Q: What does B3LYP-D4/C-PCM with no outer waters give for the [Au(C2H2N3)2]⁻ anion in water (linear, singlet, ligand bound by 2 ring N; ligand, in any protonation state: 1,2,4-triazole)?
A: The vibrational ZPE is 257.4 kJ mol⁻¹ and the CN_Au is 2.